Task: estimate the DFT (PBEsol) result for Ag₂TaNbO₆ in R3, #146 (+1.5% biaxial strain in the (0001) plane).
Answer: theoretical energy gap 1.82 eV

Q: What does DFT (PBEsol) give for Co2Pd2Mn in R3m (-1.2% biaxial strain in the (0001) plane)?
A: The unit-cell parameter a is 2.636 Å, the c-axis length is 31.43 Å, the crystal density is 10.15 g/cc, the ⟨d_NN⟩ is 2.510 Å, the min. Co–1NN distance is 2.406 Å and the longest Co bond length in the first coordination shell is 2.636 Å.

Q: What does DFT (PBEsol) give for TiNbSi₂ in Immm, #71 (+1% biaxial strain in the (001) plane, other dimensions held)?
A: The ⟨d_NN⟩ is 2.578 Å, the min. Si–1NN distance is 2.566 Å and the longest Si bond length in the first coordination shell is 2.959 Å.

Task: estimate the DFT-LDA result for MgZnSe2 in P-4m2.
Answer: lowest q = 0 optical phonon frequency ν_opt (minus sign if imaginary) 70.18 cm⁻¹, orientationally averaged electronic relative permittivity ε_r,∞ 6.021 and isotropically averaged refractive index n(λ → ∞) 2.454

Q: What does r2SCAN meta-GGA give for PtNi₃GeSi₃ in Pm, #6 (-1.5% uniaxial strain along [100])?
A: The electronic density of states near the Fermi level (within about 0.2 eV) is 0.280 states/eV per atom.

Q: What does HSE06 hybrid DFT give for Pb₂OTe in P-4m2, #115?
A: The theoretical energy gap is 0.00 eV.

Task: estimate the DFT (PBE) result for GeZrN₂ in R-3m, #166.
Answer: shear modulus (VRH average) 94.12 GPa, Hill Young's modulus E_H 234.4 GPa, elastic stiffness c11 299.7 GPa, elastic stiffness c12 78.12 GPa, elastic stiffness c13 76.89 GPa and elastic stiffness c33 316.6 GPa

Task: estimate the PET-OMat-S (machine-learned potential) result for V₁₂AlSn₃ in Pmmm, #47 (+1.5% biaxial strain in the (100) plane).
Answer: volume per atom 15.1 Å^3/atom